DFT results

Crystal & Space group & System & Theory & Remark & Result \\
\hline
B2 ScAg & - & - & rev-vdW-DF2 & - & electronic density of states near the Fermi level (within about 0.2 eV) 0.842 states/eV per atom; average v$_{F}$ 4.358 10⁵ m/s; shear modulus (VRH average) 30.12 GPa; E$_{Hill}$ 80.88 GPa; C11 107.2 GPa; C12 74.86 GPa \\
orthorhombic MnPdPtNi & No. 47 & P = 8 GPa & LAK & - & electronic DOS g(E$_{F}$) 0.428 states/eV per atom; average v$_{F}$ 5.160 10⁵ m/s; spin polarization around the Fermi energy -26.64 %; largest local magnetic moment (spin contribution) 3.938 Bohr magnetons \\
trigonal B$_{2}$NSb & No. 156 & (0001)-plane biaxial strain: -1% & DFT (PBE) & - & unit cell dimension a 3.196 Å; c 5.424 Å; density ρ 5.447 g cm⁻³; nearest-neighbor distance averaged over all atoms 1.788 Å; minimum first-shell coordination distance d$_{min}$ of N 1.544 Å; longest N–X distance (X = first-shell neighbor) 1.544 Å \\
tetragonal Fe$_{2}$CoCu & No. 139 & - & DFT (r2SCAN) & - & electronic density of states near the Fermi level (within about 0.4 eV) 0.570 states/eV per atom; spin polarization around the Fermi energy -52.64 %; largest local magnetic moment (spin contribution) 2.895 Bohr magnetons \\
4H-Ge & P63/mmc & +1% biaxial strain in the (0001) plane & GFN1-xTB (tight binding) & - & E(ε) − E(0) 2.120 meV per atom; mean in-plane stress σ$_{∥}$ (positive = tensile) 1.356 GPa \\
tetragonal In$_{4}$GaNAs$_{4}$ & No. 119 & - & DFT (PBEsol) & - & cell volume per atom 24.1 Å^3/atom \\
orthorhombic ZrTiNb$_{2}$Si$_{4}$ & No. 25 & - & PET-OMat-S (machine-learned potential) & - & E$_{f}$ -0.45 eV atom⁻¹ \\
Ba2Sr2MoRuO8 & Amm2 & - & DFT (PBE) & - & longest Mo–X distance (X = first-shell neighbor) 2.075 Å \\
ZrS$_{2}$ & - & atomically thin sheet, strained +1% along both in-plane axes & GFN1-xTB (tight binding) & - & lowest zone-center optical phonon frequency (negative if imaginary) 155.6 1/cm \\
rhombohedral ZnSnO$_{3}$ & No. 155 & R32 starting configuration & DFT (r2SCAN) & doubtful: it includes the strain energy of another functional's geometry & E$_{f}$ -1.72 eV atom⁻¹ \\
tetragonal CaCdO$_{2}$ & No. 123 & - & vdW-DF-cx & - & lowest zone-center optical phonon frequency (negative if imaginary) -255.8 1/cm \\
monoclinic ordered Sb$_{2}$Se$_{0.5}$Te$_{2.5}$ & No. 12 & - & PET-OMAD-S (machine-learned potential) & - & cell volume per atom 30.5 Å^3/atom \\